{"formula": "cubic titanium(IV) oxide", "sg": "Fm-3m", "xc": "PBEsol", "hole eff. mass (directional harmonic avg.) [m₀]": 0.572, "lab value": "TiO2 (anatase, I41/amd): hole mass = 0.8 m_e (298 K)"}
{"formula": "TiGeSiO6", "sg": "P2", "xc": "r2SCAN", "hole eff. mass (directional harmonic avg.) [m₀]": 2.547}
{"formula": "LaLuAl2O6", "sg": "Pmma", "xc": "PBE", "remark": "doubtful", "hole eff. mass (directional harmonic avg.) [m₀]": 1.481}
{"formula": "InS", "case": "sheet, -1.6% uniaxial strain in its plane, at right angles to a shortest lattice vector", "xc": "r²SCAN+D4", "remark": "doubtful", "hole eff. mass (directional harmonic avg.) [m₀]": 3.810}
{"formula": "WHfO5", "sg": "I4mm", "xc": "PBE", "remark": "doubtful", "hole eff. mass (directional harmonic avg.) [m₀]": 1.546}
{"formula": "ordered W0.25Mo0.75S2", "sg": "Imm2", "xc": "LDA", "hole eff. mass (directional harmonic avg.) [m₀]": 0.664}
{"formula": "HgZn5Te6", "sg": "Cm", "case": "-3% biaxial strain in the (100) plane", "xc": "r2SCAN", "hole eff. mass (directional harmonic avg.) [m₀]": 0.226, "E_strained − E_unstrained [meV per atom]": 17.80, "mean in-plane stress σ_∥ (positive = tensile) [GPa]": -3.276}
{"formula": "ZrO2 (zirconium(IV) oxide)", "sg": "Pbcn", "case": "fixed TiO2 cell", "xc": "PW91", "remark": "doubtful", "hole eff. mass (directional harmonic avg.) [m₀]": 1.107}
{"formula": "HfZrTiSiO8", "sg": "P2", "case": "-1% biaxial strain in the (100) plane", "xc": "PBE", "remark": "doubtful", "hole eff. mass (directional harmonic avg.) [m₀]": 2.757}
{"formula": "Ta2LuLaO8", "sg": "C2", "xc": "r²SCAN+rVV10", "hole eff. mass (directional harmonic avg.) [m₀]": 2.040}
{"formula": "MoV2O8", "case": "2D sheet, uniaxial strain of +1% parallel to the shortest primitive vector", "xc": "PBEsol", "hole eff. mass (directional harmonic avg.) [m₀]": 6.642}
{"formula": "ordered Ca0.5Sr0.5SnO3", "sg": "P4/mmm", "case": "at a pressure of 6 GPa", "xc": "PBEsol", "remark": "doubtful", "hole eff. mass (directional harmonic avg.) [m₀]": 0.943}
{"formula": "BaPbSn2O6", "sg": "P4/mmm", "case": "+1% uniaxial strain along [001]", "xc": "PBE", "remark": "doubtful", "hole eff. mass (directional harmonic avg.) [m₀]": 1.477}
{"formula": "Cs2Sn2BrCl5", "sg": "I4/mmm", "xc": "r2SCAN", "hole eff. mass (directional harmonic avg.) [m₀]": 0.090}
{"formula": "Li2NiH4", "sg": "I4/mmm", "xc": "PBEsol", "hole eff. mass (directional harmonic avg.) [m₀]": 2.100, "G_VRH [GPa]": 16.56, "E_VRH [GPa]": 42.93, "C11 [GPa]": 101.2, "C12 [GPa]": 4.37}
{"formula": "ZnTe", "sg": "F-43m", "case": "+3.6% biaxial strain in the (001) plane", "xc": "r2SCAN", "hole eff. mass (directional harmonic avg.) [m₀]": 0.221, "E_strained − E_unstrained [meV per atom]": 14.57, "mean in-plane stress σ_∥ (positive = tensile) [GPa]": 2.209, "lab value": "unstrained ZnTe (zincblende, F-43m): hole mass = 0.6 m_e"}
{"formula": "β-tridymite SiO2", "sg": "P63/mmc", "case": "+4.5% shear strain between [1-100] and [11-20]", "xc": "PBEsol", "remark": "doubtful", "hole eff. mass (directional harmonic avg.) [m₀]": 1.508}
{"formula": "ordered ScGa0.5Al0.5O3", "sg": "R3", "xc": "r2SCAN", "remark": "doubtful", "hole eff. mass (directional harmonic avg.) [m₀]": 1.949}
{"formula": "ordered Sn0.75Ge0.25O2", "sg": "Pmmm", "xc": "r2SCAN", "hole eff. mass (directional harmonic avg.) [m₀]": 1.574}
{"formula": "Cs2BrI", "sg": "P4/mmm", "xc": "PBE", "remark": "doubtful", "hole eff. mass (directional harmonic avg.) [m₀]": 1.305}
{"formula": "GeTi3O8", "sg": "R3m", "xc": "LDA", "remark": "doubtful", "hole eff. mass (directional harmonic avg.) [m₀]": 1.550}
{"formula": "ordered Sn0.5Si0.5P", "sg": "R3m", "xc": "rev-vdW-DF2", "remark": "doubtful", "hole eff. mass (directional harmonic avg.) [m₀]": 0.418}
{"formula": "defect chalcopyrite mercury selenogallate", "case": "+0.75% axial strain in the [001] direction", "xc": "MS2", "hole eff. mass (directional harmonic avg.) [m₀]": 0.272}
{"formula": "thortveitite-type cadmium diarsenate", "sg": "C2/m", "case": "(001) biaxial strain, ε = +0.75%", "xc": "PBE", "remark": "doubtful: the differences between the cells may be largely numerical noise or rounding", "hole eff. mass (directional harmonic avg.) [m₀]": 1.721}
{"formula": "ordered GeS0.5Se0.25Te0.25", "sg": "Pm", "xc": "r2SCAN", "hole eff. mass (directional harmonic avg.) [m₀]": 0.279}
{"formula": "hexagonal diamond elemental silicon", "case": "(0001) biaxial strain, ε = +4.5%", "xc": "rSCAN", "hole eff. mass (directional harmonic avg.) [m₀]": 0.233, "E_strained − E_unstrained [meV per atom]": 56.09, "mean in-plane stress σ_∥ (positive = tensile) [GPa]": 9.167, "lab value": "unstrained Si (Fd-3m): hole mass = 0.54 m_e"}
{"formula": "Al2SiO5", "sg": "Pnnm", "case": "+4.5% uniaxial strain along [001]", "xc": "PW91", "remark": "doubtful", "hole eff. mass (directional harmonic avg.) [m₀]": 3.101}
{"formula": "BaMgTe2O7", "sg": "Ama2", "xc": "r2SCAN", "remark": "doubtful", "hole eff. mass (directional harmonic avg.) [m₀]": 1.784}
{"formula": "ZnMg2O3", "sg": "P-3m1", "case": "+3% axial strain in the [0001] direction", "xc": "PBEsol", "hole eff. mass (directional harmonic avg.) [m₀]": 1.046}
{"formula": "Ge2SnO4", "sg": "Pbam", "xc": "PBEsol", "hole eff. mass (directional harmonic avg.) [m₀]": 1.074}
{"formula": "ordered Ge1.5Si1.5N4", "sg": "R3", "case": "(10-10) biaxial strain, ε = +1%", "xc": "PBEsol", "remark": "doubtful", "hole eff. mass (directional harmonic avg.) [m₀]": 1.281, "E_strained − E_unstrained [meV per atom]": 2.799}
{"formula": "AlNO4", "sg": "P3121", "xc": "PBEsol", "remark": "doubtful", "hole eff. mass (directional harmonic avg.) [m₀]": 6.438}